Calculated properties

* potassium dichloroiodate(I) (KICl$_2$) (space group Pnma, orthorhombic): r2SCAN+rVV10 bulk modulus 16 GPa